DFT-HSE06 gives Mn5O9F in P1 a largest magnitude of the magnetisation integrated over one Mn-centred atomic sphere of 3.31 μ_B.
r2SCAN+rVV10 gives AgHgS in C2/m an EFG tensor eigenvalue V_zz for Ag of -21.1 ×10²¹ V/m², an EFG asymmetry parameter η at the Ag site of 0.07, an EFG tensor eigenvalue V_zz for S of 5.70 ×10²¹ V/m², an EFG asymmetry parameter η at the S site of 0.38, a magnitude of e²qQ/h at the S site of 9.57 MHz and a highest S NQR frequency of 4.90 MHz.
r2SCAN+U+rVV10 predicts that CsLiFe2Cl8 in C2/m has a splitting between the top valence band and the next same-spin band of 0.03 eV.
DFT-r2SCAN gives Sr2Ru2GeSi in P4mm a cell volume per atom of 23.4 Å³/atom.
r2SCAN+rVV10 gives RbSe6 in C2/c a Rb 4p PDOS per atom integrated over occupied states of 6.0, a normalized first moment of the occupied Rb 4p projected density of states about E_F of -11.22 eV, a Se 4p PDOS per atom integrated over occupied states of 4.2 and a normalized first moment of the occupied Se 4p projected density of states about E_F of -3.63 eV.
r2SCAN+rVV10 gives rocksalt holmium monotelluride in Fm-3m a dip position in the reflection spectrum of 450 nm and a reflectance at the dip minimum of 10 %.
DFT-r2SCAN predicts that strontium sulfate in Cmcm has an energy offset between the first and second valence bands of 0.00 eV.
DFT-r2SCAN predicts that Hf2ZrIn in I4/mmm has a bulk modulus K of 105 GPa.